Computed values

With r2SCAN+rVV10, we obtain for an MFM capacitor at 0 V (ferroelectric: Pca21 ZrO2 (001), both electrodes: Si-terminated WSi2 (001)) (8 cation planes thick, tetragonal WSi2 strained to fit the film, abrupt single-domain model, polarization counted from cubic fluorite, polarized from bottom to top, with one O moved from the film's outermost layer into the electrode at the top interface, one per 53 Å², neutral cell, planes counted from the interface that the polarization points away from) (remark: not checked against measurements) a defect-induced band shift in cation layer 1 with respect to the Fermi level of -0.14 eV, a defect-induced band shift in cation layer 2 with respect to the Fermi level of -0.26 eV, a defect-induced band shift in cation layer 3 with respect to the Fermi level of -0.35 eV, a defect-induced band shift in cation layer 4 with respect to the Fermi level of -0.45 eV, a defect-induced band shift in cation layer 5 with respect to the Fermi level of -0.54 eV and a defect-induced band shift in cation layer 6 with respect to the Fermi level of -0.62 eV.

Calculations on an MFM capacitor at 0 V (ferroelectric: Pca21 ZrO2 (001), both electrodes: Co-terminated CoSi2 (001)) (8 cation planes thick, fluorite-type CoSi2 strained to fit the film, abrupt single-domain model, polarization counted from cubic fluorite, polarized from bottom to top, with one O moved from the film's outermost layer into the electrode at the bottom interface, one per 53 Å², neutral cell, planes counted from the interface that the polarization points away from) with r2SCAN+rVV10 (remark: not checked against measurements) yield a defect-induced band shift in cation layer 1 with respect to the Fermi level of -0.12 eV, a defect-induced band shift in cation layer 2 with respect to the Fermi level of -0.25 eV, a defect-induced band shift in cation layer 3 with respect to the Fermi level of -0.26 eV, a defect-induced band shift in cation layer 4 with respect to the Fermi level of -0.19 eV, a defect-induced band shift in cation layer 5 with respect to the Fermi level of -0.14 eV and a defect-induced band shift in cation layer 6 with respect to the Fermi level of -0.09 eV.

Calculations on an MFM capacitor at V = 0 (film: Pca21 Hf0.5Zr0.5O2 (001), both electrodes: TiN (111) with Ti termination) (8 cation planes thick, ordered alloy, rock-salt TiN strained to fit the film, abrupt single-domain model, polarization counted from cubic fluorite, polarized from bottom to top, with one added O atom between cation planes 4 and 5 from the bottom, one per 79 Å², neutral cell, planes counted from the interface that the polarization points away from) with r2SCAN+rVV10 (remark: not checked against measurements; the added atom left the layer that it was put in; the film became distorted at an interface) yield a defect-induced band shift in cation layer 1 with respect to the Fermi level of 0.00 eV, a defect-induced band shift in cation layer 2 with respect to the Fermi level of 0.03 eV, a defect-induced band shift in cation layer 3 with respect to the Fermi level of 0.05 eV, a defect-induced band shift in cation layer 4 with respect to the Fermi level of 0.06 eV, a defect-induced band shift in cation layer 5 with respect to the Fermi level of 0.05 eV and a defect-induced band shift in cation layer 6 with respect to the Fermi level of -0.02 eV.